First-principles data

hexagonal ordered KBr0.5Cl0.5 (P-6m2) by MS0 -> mixing energy relative to KCl and KBr in the P63/mmc structure 9.904 meV/atom